[MACE-MPA-0 (machine-learned potential)] Na₈SbSe₇ [Cm], middle pair: interaction energy of the pair (negative for attraction) = -0.603 eV
[r²SCAN+rVV10+SOC] Ta9As2Te16 [P1], close pair (remark: doubtful: it includes the strain energy of another functional's geometry): interaction energy of the pair (negative for attraction) = 0.058 eV